First-principles data

In experiments on TcO2 (P21/c), the formation enthalpy is -431 kJ/mol. cubic TcO₂ [Fm3̄m] was studied in optB86b-vdW, where its enthalpy of formation equals -1.4 eV atom⁻¹.
Within optB88-vdW, monoclinic Ti₂TaNbSi₈ [Cm] (ε_[001] = +1%, uniaxial) is found to have a calculated VBM–CBM gap of 0.0 eV.
Within r2SCAN meta-GGA, NiAs-type MoN (remark: without LO-TO splitting) is found to have a highest-frequency Γ mode without LO–TO splitting of 560 cm⁻¹.
SnCuO2 [P4mm] was studied in optB88-vdW, where its density of states within about 0.2 eV of the Fermi energy equals 0.447 states/eV per atom and its average band velocity magnitude at EF equals 3.245 10⁵ m/s.